GGA-PBEsol gives B5N4P (I-4) an elastic tensor component C13 of 152.9 GPa, an elastic tensor component C33 of 623.6 GPa, an elastic tensor component C44 of 339.5 GPa, a Poisson's ratio (Voigt–Reuss–Hill average) of 0.140, an estimated Vickers hardness (empirical correlation) of 44.11 GPa and an aggregate compressional wave velocity VP of 14.37 km/s.
GGA-PBEsol predicts that Ba2NiZn (R3m) has an elastic tensor component C13 of 7.73 GPa, an elastic tensor component C33 of 22.57 GPa, an elastic tensor component C44 of 4.00 GPa, a Poisson's ratio (Voigt–Reuss–Hill average) of 0.333, an aggregate compressional wave velocity VP of 2.354 km/s and a transverse elastic wave velocity in the polycrystal of 1.178 km/s.
r²SCAN predicts that Gd2Pd6In (P-3m1) has an elastic tensor component C13 of 95.68 GPa, an elastic tensor component C33 of 138.2 GPa, an elastic tensor component C44 of 11.72 GPa, a largest local magnetic moment (spin contribution) of 7.092 μ_B, a Poisson's ratio (Voigt–Reuss–Hill average) of 0.404 and an aggregate compressional wave velocity VP of 3.785 km/s.
GGA-PBEsol gives La3Fe2B2N3 (I4/mmm) an elastic tensor component C13 of 97.48 GPa, an elastic tensor component C33 of 231.3 GPa, an elastic tensor component C44 of 68.11 GPa, a largest local magnetic moment (spin contribution) of 1.393 μ_B and a Poisson's ratio (Voigt–Reuss–Hill average) of 0.321.
GGA-PBEsol predicts that Ra2ZrO4 (I4/mmm) has an elastic tensor component C13 of 64.84 GPa, an elastic tensor component C33 of 175.1 GPa, an elastic tensor component C44 of 35.02 GPa, a Poisson's ratio (Voigt–Reuss–Hill average) of 0.296, an aggregate compressional wave velocity VP of 4.636 km/s and a transverse elastic wave velocity in the polycrystal of 2.493 km/s.
GGA-PBEsol gives V4FeGe3 (I4/mcm) an elastic tensor component C13 of 97.36 GPa, an elastic tensor component C33 of 372.7 GPa, an elastic tensor component C44 of 83.81 GPa, a largest local magnetic moment (spin contribution) of 1.769 μ_B, a Poisson's ratio (Voigt–Reuss–Hill average) of 0.268 and an aggregate compressional wave velocity VP of 6.625 km/s.
GGA-PBEsol predicts that Fe4Co4Ni5 (I4/m) has an elastic tensor component C13 of 186.6 GPa, an elastic tensor component C33 of 293.4 GPa, an elastic tensor component C44 of 143.2 GPa, a largest local magnetic moment (spin contribution) of 2.671 μ_B, a Poisson's ratio (Voigt–Reuss–Hill average) of 0.308 and an aggregate compressional wave velocity VP of 6.263 km/s.
GGA-PBEsol predicts that Fe2AgAl3 (P4/mmm) has an elastic tensor component C13 of 117.9 GPa, an elastic tensor component C33 of 166.1 GPa, an elastic tensor component C44 of 89.92 GPa, a largest local magnetic moment (spin contribution) of 0.421 μ_B, a Poisson's ratio (Voigt–Reuss–Hill average) of 0.289 and an aggregate compressional wave velocity VP of 6.207 km/s.
GGA-PBEsol predicts that SrCa2Te3 (P-3m1) has an elastic tensor component C13 of 27.35 GPa, an elastic tensor component C33 of 62.15 GPa, an elastic tensor component C44 of 31.78 GPa, a Poisson's ratio (Voigt–Reuss–Hill average) of 0.244, an aggregate compressional wave velocity VP of 3.904 km/s and a transverse elastic wave velocity in the polycrystal of 2.273 km/s.
GGA-PBEsol predicts that CaAlAsO (P6_3mc) has an elastic tensor component C13 of 40.92 GPa, an elastic tensor component C33 of 108.5 GPa, an elastic tensor component C44 of 41.50 GPa, a Poisson's ratio (Voigt–Reuss–Hill average) of 0.250, an aggregate compressional wave velocity VP of 5.997 km/s and a transverse elastic wave velocity in the polycrystal of 3.461 km/s.
GGA-PBEsol predicts that Ba2Zn2O2SeTe (P3m1) has an elastic tensor component C13 of 30.22 GPa, an elastic tensor component C33 of 71.73 GPa, an elastic tensor component C44 of 24.18 GPa, a Poisson's ratio (Voigt–Reuss–Hill average) of 0.299, an aggregate compressional wave velocity VP of 3.846 km/s and a transverse elastic wave velocity in the polycrystal of 2.059 km/s.
GGA-PBEsol gives MgAcReO6 (P312) an elastic tensor component C13 of 79.36 GPa, an elastic tensor component C33 of 146.5 GPa, an elastic tensor component C44 of 50.20 GPa, a Poisson's ratio (Voigt–Reuss–Hill average) of 0.329, an aggregate compressional wave velocity VP of 4.934 km/s and a transverse elastic wave velocity in the polycrystal of 2.490 km/s.
GGA-PBEsol gives La2Co3CuAs4 (P-4m2) an elastic tensor component C13 of 95.92 GPa, an elastic tensor component C33 of 209.1 GPa, an elastic tensor component C44 of 80.66 GPa, a largest local magnetic moment (spin contribution) of 0.645 μ_B and a Poisson's ratio (Voigt–Reuss–Hill average) of 0.285.
GGA-PBEsol gives MnCuIn2 (P4/mmm) an elastic tensor component C13 of 84.53 GPa, an elastic tensor component C33 of 113.8 GPa, an elastic tensor component C44 of 48.64 GPa, a largest local magnetic moment (spin contribution) of 3.116 μ_B, a mixing energy relative to MnIn and CuIn in the P4/mmm structure of -32.98 meV per atom and a Poisson's ratio (Voigt–Reuss–Hill average) of 0.329.
r²SCAN gives TaRuCo2 (I4/mmm) an elastic tensor component C13 of 189.0 GPa, an elastic tensor component C33 of 423.0 GPa, an elastic tensor component C44 of 181.1 GPa, a Poisson's ratio (Voigt–Reuss–Hill average) of 0.280, an aggregate compressional wave velocity VP of 5.968 km/s and a transverse elastic wave velocity in the polycrystal of 3.297 km/s.
r²SCAN gives CrPd3Cu3 (P6_3/m) (remark: not the ground state) an elastic tensor component C13 of 99.94 GPa, an elastic tensor component C33 of 263.1 GPa, an elastic tensor component C44 of 32.81 GPa, a largest local magnetic moment (spin contribution) of 3.515 μ_B, a Poisson's ratio (Voigt–Reuss–Hill average) of 0.365 and an aggregate compressional wave velocity VP of 4.721 km/s.
GGA-PBEsol gives BaVNiP2 (I-4m2) an elastic tensor component C13 of 54.15 GPa, an elastic tensor component C33 of 108.4 GPa, an elastic tensor component C44 of 45.70 GPa, a largest local magnetic moment (spin contribution) of 0.865 μ_B, a Poisson's ratio (Voigt–Reuss–Hill average) of 0.257 and an aggregate compressional wave velocity VP of 5.139 km/s.
GGA-PBEsol gives Nb2Fe3Al (P6_3/mmc) an elastic tensor component C13 of 119.3 GPa, an elastic tensor component C33 of 354.1 GPa, an elastic tensor component C44 of 80.71 GPa, a maximum zone-centre vibrational frequency of the computational cell of 448.9 cm^-1, a largest local magnetic moment (spin contribution) of 1.548 μ_B and a Poisson's ratio (Voigt–Reuss–Hill average) of 0.281.
GGA-PBEsol gives MoFe4 (I4/m) an elastic tensor component C13 of 193.2 GPa, an elastic tensor component C33 of 309.5 GPa, an elastic tensor component C44 of 133.3 GPa, a largest local magnetic moment (spin contribution) of 2.183 μ_B, a Poisson's ratio (Voigt–Reuss–Hill average) of 0.315 and an aggregate compressional wave velocity VP of 6.342 km/s.
GGA-PBEsol predicts that ZrAg2In (P4mm) has an elastic tensor component C13 of 105.4 GPa, an elastic tensor component C33 of 115.8 GPa, an elastic tensor component C44 of 63.71 GPa, a Poisson's ratio (Voigt–Reuss–Hill average) of 0.381, an aggregate compressional wave velocity VP of 3.994 km/s and a transverse elastic wave velocity in the polycrystal of 1.753 km/s.
GGA-PBEsol predicts that Ca2PdIn (P4/mmm) has an elastic tensor component C13 of 42.44 GPa, an elastic tensor component C33 of 54.04 GPa, an elastic tensor component C44 of 30.16 GPa, a Poisson's ratio (Voigt–Reuss–Hill average) of 0.306, an aggregate compressional wave velocity VP of 3.834 km/s and a transverse elastic wave velocity in the polycrystal of 2.026 km/s.
GGA-PBEsol gives Ge4S2SeTe (R3m) an elastic tensor component C13 of 29.97 GPa, an elastic tensor component C33 of 56.94 GPa, an elastic tensor component C44 of 37.46 GPa, a Poisson's ratio (Voigt–Reuss–Hill average) of 0.243, an aggregate compressional wave velocity VP of 4.083 km/s and a transverse elastic wave velocity in the polycrystal of 2.379 km/s.
GGA-PBEsol predicts that Pt4NiAg (P4/mmm) has an elastic tensor component C13 of 194.7 GPa, an elastic tensor component C33 of 283.6 GPa, an elastic tensor component C44 of 89.82 GPa, a largest local magnetic moment (spin contribution) of 0.730 μ_B, a Poisson's ratio (Voigt–Reuss–Hill average) of 0.352 and an aggregate compressional wave velocity VP of 4.341 km/s.
GGA-PBEsol gives BaMgBiH (P3m1) an elastic tensor component C13 of 19.06 GPa, an elastic tensor component C33 of 33.43 GPa, an elastic tensor component C44 of 28.44 GPa, a Poisson's ratio (Voigt–Reuss–Hill average) of 0.212, an aggregate compressional wave velocity VP of 3.263 km/s and a transverse elastic wave velocity in the polycrystal of 1.971 km/s.